Compound  Space group  Method  Crystal density [g cm⁻³]  ⟨d_NN⟩ [Å]  a [Å]  Lattice constant c [Å]  Average distance from the In site to its 4 nearest neighbors [Å]
trigonal ordered In₀.₆₂₅Al₀.₃₇₅N  No. 156  r2SCAN  5.847  2.000  3.370  22.15  2.128